Calculated properties

Formula & Symmetry & Theory & Result \\
\hline
monoclinic potassium trifluoromethanolate (KCOF$_{3}$) & P2$_{1}$/c & r2SCAN meta-GGA & per-atom electron population of the occupied K(3p) states 6.0; mean energy of the filled potassium 3p states measured from the valence band edge -10.19 eV; per-atom electron population of the occupied C(2p) states 1.3; mean energy of the filled carbon 2p states measured from the valence band edge -6.63 eV; per-atom electron population of the occupied O(2p) states 4.8; mean energy of the filled oxygen 2p states measured from the valence band edge -1.33 eV \\
C8H8N2 & P212121 & r2SCAN+rVV10 & m$_{e}$* 2.10 m_0 \\